Compound; Symmetry; Functional; ΔEf [eV/atom]; experiment
lutetium scandium copper germanide (Lu2Sc3Cu5Ge5); R3m; DFT-r2SCAN; -0.68; -
Cs6NaSbPo; P-6; r2SCAN+rVV10; -0.60; -
iron fluoride (FeF3); P63/mmc; r2SCAN+U; -2.48; FeF3 (R-3c): formation enthalpy -1042 kJ/mol (298 K)
sodium bismuth titanium oxide (NaBiTi2O6); Amm2; r2SCAN+rVV10; -2.71; -
manganese bromide (MnBr2); C2/m; r2SCAN+rVV10; -1.20; MnBr2 (P-3m1): formation enthalpy -379.4 kJ/mol (298 K)
lithium magnesium nickel hydride (Li2MgNiH4); I-4; DFT-r2SCAN; -0.31; -
Ba2OICl; C2/m; r2SCAN+rVV10; -2.74; -
intermetallic Mn3Pt2Sn2; I-42d; DFT-r2SCAN; -0.51; -
CsCr2F6; C2/m; r2SCAN+U; -3.00; -
lithium strontium calcium phosphide (Li2SrCaP2); P-3m1; DFT-r2SCAN; -1.17; -
Ca2Ge2ICl5; P-3m1; r2SCAN+rVV10; -1.83; -
barium cobalt fluoride (BaCoF4); Cmc21; DFT-r2SCAN; -3.21; -